Calculated properties

HSE06 predicts that monoclinic Ce2UAs2N2 (C2/m) has a calculated direct gap Eg^dir of 1.15 eV.
r²SCAN+rVV10 shifted to the HSE06 gap predicts that triclinic C15H13NO4 (P-1) has a photon energy hν at the 1 per micron onset of direct absorption of 3.52 eV, a calculated absorption onset relative to the band gap of 0.02 eV, a photon energy hν at the 10 per micron onset of direct absorption of 3.55 eV, an absorption coefficient at 589 nm from direct transitions of 0.00 per μm and a limiting efficiency of a 0.5-micrometre-thick solar cell based on the direct absorption spectrum of 1.2 %.